[DFT (PBEsol)] Fe3Ga2Al (P4/mmm): vt (polycrystal) = 3.503 km s⁻¹, θD from the mean sound velocity = 513.9 K
[DFT (PBEsol)] GaAl6P7 (I-4m2): vt (polycrystal) = 4.232 km s⁻¹, θD from the mean sound velocity = 513.0 K
[hybrid DFT (HSE06)] YScGe2 (yttrium scandium germanide) (#38): vt (polycrystal) = 3.330 km s⁻¹, θD from the mean sound velocity = 398.4 K
[DFT (PBEsol)] intermetallic CoAlCu (#107): vt (polycrystal) = 3.358 km s⁻¹, θD from the mean sound velocity = 494.5 K
[DFT (PBEsol)] intermetallic TaW3 (#71): vt (polycrystal) = 2.649 km s⁻¹, θD from the mean sound velocity = 349.2 K
[PET-OMAD-S (machine-learned potential)] Mg4Hg2Te3S3 (#1): vt (polycrystal) = 1.666 km s⁻¹, θD from the mean sound velocity = 183.6 K
[DFT (PBEsol)] Cs2RuClBr5 (#107): vt (polycrystal) = 1.156 km s⁻¹, θD from the mean sound velocity = 120.8 K
[PET-OMAD-S (machine-learned potential)] AlInSSe2 (#9): vt (polycrystal) = 1.954 km s⁻¹, θD from the mean sound velocity = 217.8 K